First-principles data

r2SCAN on r2SCAN+rVV10 geometries predicts that a Hf atom (bonded to 4 O, and to 3 O of the surface) of intact adsorbed Hf(OMe)4 on amorphous Al2O3 with 7.2 OH per nm² (coverage 0.90 per nm²) (remark: one small patch, and a learned potential made the glass; the surface is metastable, as it has a lower form; partly dissociated, with a bond stretched by over 18%; a bond of the surface opens) has a Bader charge of Hf (ground state) of 2.65 e, a Bader charge of Hf (with the core hole, counting its charge) of 2.76 e and an adsorbate's gain of Bader electrons with the core hole (which overstates the charge transfer) of 0.32.

r2SCAN predicts that one H sitting in an O vacancy of amorphous In-Zn oxide having In:Zn = 1:5 (q = +1, d(H–Zn) = 1.66 Å, d(H–In) = 1.89 Å, d_min(H···O) = 2.61 Å) (remark: a learned potential made the glass; this method's wavenumbers just missed their lab check) has a highest harmonic wavenumber of H of 1584 cm-1 and a Bader charge of H of -0.44 e.

LDA predicts that cubic zinc-blende GaN with 33.3% of the cations substituted by Gd (zero stress, one Ga32Gd16N48 special quasirandom structure (SQS)) (remark: not checked against measurements) has a lattice constant a of 4.711 Å.

HSE06 ΔSCF on r2SCAN+rVV10 geometries gives a surface Zr atom (bonded to 6 O, and to Cl of the adsorbate; 1.4 Å below the adsorbate-free surface's top heavy atom; one of 4 alike) beside intact adsorbed HfCl4 on pristine monoclinic ZrO2(-111) (0.75 nm⁻² coverage) (remark: its lab check passed, but had no case like this; partly dissociated, with a bond stretched by over 18%; less sure for a transition metal in a compound) a core-level Zr 3d5/2 binding-energy shift (relative to the substrate's own line) of 0.01 eV.

r2SCAN+rVV10 gives polar orthorhombic Hf0.5Zr0.5O2 (space group 29) with a cation-site Ge fraction of 6.25% (biaxially strained (-1%) (001) film, single Hf15Zr15Ge2O64 SQS, coherent polarization reversal by exchange of the polar and nonpolar spacer layers) a mean travel of the anions relative to the cations of 0.504 Å and an effective charge of an anion over its travel of -1.97 e.

r2SCAN predicts that cubic Al (aluminium) (space group #225) (under uniaxial strain perpendicular to (110), in-plane lattice parameters fixed) (remark: past the first instability in r2SCAN) has a volume change (at 36% tensile strain) of 36.0 %.

r2SCAN ΔSCF on r2SCAN+rVV10 geometries predicts that a Si atom (in Cl3H2HfO3Si; bonded to O and 3 Cl) of the adsorbed product of the step Hf-O-H* + SiCl4 → Hf-O-SiCl3* + HCl (earlier: HfCl4 binds at O-H and loses Cl as HCl, then H2O replaces the grafted group's Cl with OH, releasing HCl (three times)) on low-cristobalite SiO2 (101) facet terminated by single silanols at 4.9/nm² (0.61 nm⁻² coverage) (remark: its lab check passed, but had no case like this; the product may have lower forms) has a core-level Si 2p3/2 binding energy (from the vacuum level of the adsorbate-free surface, calibrated to one measured line) of 108.92 eV, a core-level Si 2p3/2 binding-energy shift (relative to the substrate's own line) of 0.28 eV, an initial-state part of the Si 2p3/2 shift (relative to the substrate's own line) of 0.72 eV and a final-state (screening) part of the Si 2p3/2 shift (relative to the substrate's own line) of -0.44 eV.

LDA predicts that tetragonal (P42/nmc) HfO2 with Fe on 12.5% of the cation sites and compensating vacancies on 3.12% of the O sites (stress-free, one quasi-random Hf28Fe4O62 cell) (remark: not checked against measurements; the tetragonal cell is distorted, and is tetragonal only on average; the gap is narrow, which makes responses unsure) has a mean optical permittivity of 5.52.

HSE06 on r2SCAN geometries predicts that a Zn atom (neighbours O at 1.86, 1.98 and 2.05 Å; nearest metal Ga at 2.76 Å; 1.9 Å from the defect) at an O vacancy (charge +1; the missing O was bonded to 2 Ga and 1 Zn; nearest metals Ga at 1.7 Å, Zn at 1.9 Å, In at 2.8 Å, Ga at 2.8 Å and In at 3.4 Å) in InGaZnO4 with an amorphous structure (remark: not checked against measurements; a learned potential made the glass; the isotropic part lacks core polarization; this form is never the stable one in HSE06) has an isotropic ⁶⁷Zn hyperfine coupling of 125 MHz, a principal ⁶⁷Zn hyperfine value (smallest in size) of 112 MHz, a principal ⁶⁷Zn hyperfine value (middle in size) of 118 MHz and a principal ⁶⁷Zn hyperfine value (largest in size) of 144 MHz.

RPBE ΔSCF on r2SCAN+rVV10 geometries predicts that a C atom (bonded to H and 2 C) of intact adsorbed acetylacetone (enol) on adsorbate-free Cu (111) facet (1.14 nm⁻² coverage) (remark: not checked against measurements) has a core-level C 1s binding-energy shift (relative to C bonded to H and 2 C in gaseous Hacac, after adding the adsorbate-free surface's work function) of -1.14 eV.

PBE0-D3(BJ)/SMD//B3LYP-D4 gives the aqueous cleavage of the Si-F bond of Si(OSiH3)(OH)2-F (a cluster model of fluorinated SiO2) by water (helped by HF) (3 further explicit waters, etchant at 1 mol/L, associative path) (remark: this method missed its lab check) a Gibbs energy barrier at 25 °C (largest rise from the reactants or any minimum reached first) of 75.8 kJ/mol and a log10 of the Eyring rate per bond in s⁻¹ (25 °C, 1 mol/L of etchant) of -0.5.

PBEsol ΔSCF on r2SCAN geometries gives a missing P atom (V_P) in InP (indium monophosphide) (charge -1, atom: P with 4 In at 2.55 to 2.59 Å, 4.2 Å from the defect) (remark: such values missed their lab check, which had only other elements; one k-point can split like atoms by about 0.3 eV) a core-level P 2p binding-energy shift (relative to the perfect crystal) of -0.39 eV.

HSE06 predicts that N_O in amorphous In-Zn oxide (In:Zn = 2:1) (site: O, original first shell: 3 In at 2.09/2.22/2.25 Å + 1 Zn at 2.47 Å) (remark: a learned potential made the glass; not checked against measurements, and a related check on crystals missed; one site in one model; includes a lasting rearrangement of the glass) has a transition level above valence band (+1/-1) of 1.93 eV.

ωB97X-D3(BJ) gives gaseous NiF(acac) (name: (acetylacetonato)fluoronickel) a zero-point energy of 3.143 eV.

ωB97M-V//ωB97X-D3(BJ) predicts that gaseous MoCl(CO)3 (name: tricarbonylchloromolybdenum) (remark: not checked against measurements) has a vertical ionization energy of 8.68 eV, an adiabatic ionization energy of 8.14 eV, a vertical electron affinity of 2.87 eV, an adiabatic electron affinity of 3.22 eV and an anion vertical detachment energy of 3.63 eV.

r2SCAN predicts that a Si dangling bond (backed by two Si and one O) with added F near the interface of HfO2/SiO2 on Si(001) (depth 0.6 Å in the Si, upper (001) face against SiO2, interface 1) (remark: one site in one model; shallow levels aren't counted; a lower structure may be missing) has a stable charge across the gap of Si of 0.00 e.

PBE0-D3(BJ)/SMD//B3LYP-D4 with no outer waters gives the aqueous conversion of [Cd(OH)2(H2O)3] (distorted square pyramidal, singlet) to [Cd(OH)2(H2O)] (T-shaped, singlet) (balanced by liquid water) (remark: not checked against measurements) a standard Gibbs energy change at 25 °C of -7.2 kJ/mol.

r2SCAN+rVV10 predicts that the etch step (*Si)SiF3 + *Si-F → *Si-*Si + SiF4(g) (SiF4 leaving, with a neighbour's F; once the site has reacted with 2 F2) on F-terminated Si(110) (one F per surface Si atom) (1.25 nm² slab model) (remark: the saddle covers only a later part of the step) has a change in the cell's outward dipole (at the transition state, from the surface before the step) of 0.12 e Å and a Hirshfeld charge of the reacting F atom (at the transition state) of -0.08 e.

optB88-vdW on rev-vdW-DF2 geometries predicts that an ordered monolayer of the thiol C2H6S (R-SH → RS* + ½ H2, R = ethyl) on bare Ru(0001) (5.29 molecules per nm², 1 per cell) (remark: this kind of calculation missed its lab check; such changes were mostly too negative; noisy by about 0.05 eV) has a change in work function on coating of -2.41 eV.

rev-vdW-DF2 predicts that the reaction CCHCHCHCC* → CHCHCHC* + C2* on Si-terminated tetragonal WSi2(112) has a C-C distance in the transition state (breaking bond) of 2.12 Å, a magnitude of the transition state's imaginary frequency (rigid slab) of 244 cm-1, a net Bader charge on the adsorbate in the transition state of -4.13 e and a zero-point correction to the forward barrier of -0.07 eV.

RPBE + transition-state theory with a kT/h prefactor predicts that missing O atom near the interface of amorphous SiO2 with amorphous InGaZnO4 (6.4 Å into the amorphous InGaZnO4 from interface 1, total charge 0, reaction: the O vacancy + H2 → 2 H on its cations) (remark: one path at one site in one model; may include a change elsewhere in the stack; not checked against measurements) has a log10 of the zero-point-corrected reverse rate per second (at 125 °C) of 1.2 and a log10 of the zero-point-corrected reverse rate per second (at 400 °C) of 6.2.

r2SCAN predicts that an O atom (neighbours Ga at 1.87 Å (which has 3 O), Ga at 2.05 Å (5 O), Zn at 2.11 Å (4 O), Ga at 2.16 Å (5 O); 2.61 Å from the defect) at an O vacancy (charge +1; the missing O was bonded to 2 Ga and 1 Zn; nearest metals Ga at 1.5 Å, Zn at 2.3 Å, Ga at 2.4 Å, Ga at 3.0 Å and Zn at 3.5 Å) in Ga-Zn-O in the amorphous phase (Ga:Zn at. ratio 5:1) (remark: not checked against measurements; a learned potential made the glass; this form is never the stable one in HSE06) has an isotropic ¹⁷O hyperfine coupling of -47.0 MHz, a principal ¹⁷O hyperfine value (smallest in size) of -34.4 MHz, a principal ¹⁷O hyperfine value (middle in size) of -34.6 MHz and a principal ¹⁷O hyperfine value (largest in size) of -71.9 MHz.

transition-state theory on rev-vdW-DF2//r2SCAN+rVV10 predicts that 3-hexyne adsorbed on amorphous Si3N4 with 4.3×10¹⁴ cm⁻² NH2 and 4.3×10¹⁴ cm⁻² NH (supercell area 1.16 nm², p_gas = 10 Pa) (remark: not checked against measurements; one patch of a glass that a learned potential made; the slab has a lower form) has a log10 of the equilibrium fractional coverage by the intact molecule, ignoring reactions (250 °C) of -6.8.

LAK with a full core hole on r2SCAN geometries gives an O atom (neighbours Zn at 1.93 Å (which has 4 O), In at 2.07 Å (4 O), Zn at 2.14 Å (5 O), In at 2.55 Å (5 O)) in a-InGaZnO (In:Ga:Zn = 2:1:2) (no defects, quench no. 1, restructured to lower energy, spectral broadening 1 eV, energy calibration based on the experimental peak position of ZnO) (remark: such values missed their lab check; a learned potential made the glass) an onset of the O K-edge absorption (where the cross-section reaches 0.25 Mb) of 531.26 eV, a centroid of the O K-edge absorption (over 528 to 548 eV) of 537.99 eV, a peak energy of the O K-edge absorption (1st of 3 peaks) of 533.0 eV, a peak energy of the O K-edge absorption (2nd of 3 peaks) of 537.3 eV and a peak energy of the O K-edge absorption (3rd of 3 peaks) of 544.0 eV.

LDA gives TiO2 in the rutile structure (-1% biaxially strained (001) layer, P42/mnm symmetry, axes in the ideal rutile setting, a ≤ b) (remark: not checked against measurements) a lattice constant a of 4.506 Å, a lattice constant b of 4.506 Å, a lattice constant c of 2.939 Å and a volume per formula unit of 29.84 Å³.

PBE0-D3(BJ)//ωB97X-D3(BJ) gives GeH2⁻ formation from gaseous GeH2(C2H4) by electron-induced dipolar dissociation with loss of C2H4⁺ (remark: not checked against measurements) a thermochemical threshold energy at 0 K of 9.97 eV.

r2SCAN-D4/SMD//B3LYP-D4 with no outer waters gives the displacement of 3 H2O from [Zn(H2O)6]²⁺(aq) by C7H5N2⁻(aq) to form [Zn(C7H6N2)(OH)(H2O)2]⁺(aq) (ligand, in any protonation state: benzimidazole) (remark: the same calculation in ωB97M-V/SMD missed its lab check; the method's mean absolute error on like measurements is 8.8 log units) a log10 of the binding constant at 25 °C of 10.6.

ωB97X-D3(BJ) predicts that gaseous Al(vinyl)3⁺ (doublet, cation of: trivinylaluminium) has a Hirshfeld charge on the Al atom of 0.68 e, a least positive Hirshfeld charge on one vinyl ligand of -0.02 e, a most positive Hirshfeld charge on one vinyl ligand of 0.17 e, a Hirshfeld spin population on the Al atom of 0.06, a lowest Hirshfeld spin population on one vinyl ligand of -0.01 and a highest Hirshfeld spin population on one vinyl ligand of 0.47.

rev-vdW-DF2 gives S on Sn's site in free-standing monolayer SnS (puckered) (remark: the same atoms are lower as another defect; such values missed their lab check) a transition level above valence band (+2/0) of -0.15 eV, a transition level below conduction band (+2/0) of 1.66 eV and a transition level relative to the vacuum level (+2/0) of -4.95 eV.

PBE0-D3(BJ)/SMD//B3LYP-D4 with no outer waters and a literature proton hydration energy predicts that the reaction [VO(OH)3](aq) ⇌ [VO2(OH)2]⁻(aq) + H⁺(aq) (remark: the same calculation in ωB97M-V/SMD missed its lab check; the method's mean absolute error on like measurements is 4.1 log units) has a pKa at 25 °C of 4.0.

DD-r2SCAN gives interstitial H (H_i) in cubic boron monoarsenide (lowest-energy structure taken separately for each charge) (remark: not checked against measurements) a transition level above valence band (0/-1) of 1.02 eV, a pressure coefficient of the transition level's height above the valence band (0/-1) of -13 meV/GPa and a pressure coefficient of the transition level's depth below the conduction band (0/-1) of 6 meV/GPa.

CCSD(T)//PBE0-D3(BJ) gives the gas-phase reaction NbF5 + SiH4 → NbHF4 + SiH3F (remark: not checked against measurements) an activation enthalpy at 298 K (one step, from separated reactants) of 72.6 kJ/mol.